Formula	Symmetry	Case	Functional	Minimum optical phonon frequency ω_min at the Γ point (imaginary modes negative) [cm^-1]
In3Al3Sb2As4	P3m1	-1% biaxial strain in the (11-20) plane	MACE-MPA-0 (machine-learned potential)	27.62